[optB86b-vdW] orthorhombic TiO2 in No. 62, (001) face, 18.0 Å film: E_vac − E_CBM = 4.18 eV; vs observed: TiO2 (phase not stated): electron affinity = 3.9 eV
[GGA-PBEsol] orthorhombic FePt2Ni in No. 47: mean atomic volume = 13.1 Å³/atom
[GGA-PBE] monoclinic W3MoSe4Te4 in No. 8, neutral W monovacancy (next to 5 Se and 1 Te), 24-atom cell, from the pure elements (remark: doubtful: it includes the strain energy of another functional's geometry): defect formation energy = 3.73 eV
[HSE] GePtS2Se2, substitutional Sb impurity at the Se site in a sheet, 1 in 12: theoretical largest gap near E_F = 0.955 eV, theoretical HOMO-LUMO energy gap ΔE_HL = 0.470 eV, maximum local spin moment = 0.140 μ_B
[GGA-PBEsol] tetragonal MoGeSi in No. 107, (110) face, 6.9 Å film: surface formation energy = 2.16 J/m2
[GGA-PBE] NbWMoSi6 in Imm2, neutral N interstitial, 27-atom cell: largest host-atom relaxation distance = 0.236 Å
[GGA-PBEsol] triclinic In2Ga4P5As in No. 1, substitutional Hg impurity at the In site (next to 1 As and 3 P), 1 in 4: a = 3.888 Å, lattice parameter b = 6.577 Å, lattice parameter c = 10.51 Å, average nearest-neighbor distance at the 4-coordinate dopant site = 2.502 Å, ΔV_atom/V_atom = -0.679 %
[DFT-LDA] orthorhombic WTe2: density of electronic states g(E) within roughly 0.4 eV on either side of the Fermi level = 0.302 states/eV per atom
[r²SCAN] orthorhombic LaB4C2 in No. 38, substitutional Cl impurity at the C site, 1 in 8 (remark: doubtful: it includes the strain energy of another functional's geometry): energy of substitution = 0.61 eV
[MACE-MPA-0 (machine-learned potential)] monoclinic W2MoSi6 in No. 12, (001) face, 17.9 Å film: surface formation energy = 2.60 J/m2
[vdW-DF2] CdMnTe2 in R3m, (11-20) surface, 4.6 Å film (remark: not the ground state): E_vac − E_CBM = 4.23 eV
[HSE06+D3(BJ)] cubic MgZnAl4O8 in No. 216 (remark: doubtful: it includes the strain energy of another functional's geometry): formation energy referenced to the Fd-3m phases of MgAl2O4 and ZnAl2O4 = -1.268 meV/atom
[GGA-PBEsol] rutile GeO2, (110) face, 9.4 Å film: E_vac − E_CBM = 6.30 eV
[GGA-PBEsol] Hf3Se5S, freestanding sheet: E_vac − E_CBM = 5.59 eV
[PET-OMAD-S+D3(BJ) (machine-learned potential)] CdZnCl4 in C2/m, sheet, 1 layer: energy of cleavage = 0.29 J/m2
[WC] hcp Mg, Ag at a substitutional site, 6.25% Ag: density of electronic states g(E) within roughly 0.4 eV on either side of the Fermi level = 0.388 states/eV per atom